With rev-vdW-DF2, we obtain for the band of the bend of OH bonded to Hf and Si (one mode per cell) at the reacting site after the step O-Hf(NEtMe)(OH)2* + H2O → O-Hf(OH)3* + HNEtMe (earlier: Hf(NEtMe)4 binds at O-H and loses NEtMe as HNEtMe, then H2O replaces the grafted group's NEtMe with OH, releasing HNEtMe (twice)) on α-cristobalite SiO2(101) with 4.9 single silanols per nm² (1.6 nm² cell) (remark: such values missed their lab check in r2SCAN+rVV10; the product may have lower forms) a harmonic wavenumber of 976 cm-1. Calculations on the band of the bend of OH bonded to two Hf (the lower in wavenumber of 2 such; 2 modes per cell) at the reacting site after the step O-H* + MoF6 → O-MoF5* + HF on hydroxylated (-111) face of monoclinic-phase HfO2 with singly coordinated OH at 2.3 nm⁻² and bridging OH at 2.3 nm⁻² (cell area 1.3 nm²) with GGA-PBEsol (remark: such values missed their lab check in r2SCAN+rVV10; other bonds also changed, which the equation doesn't show; the product may have lower forms) yield a harmonic wavenumber (intensity-weighted mean) of 918 cm-1.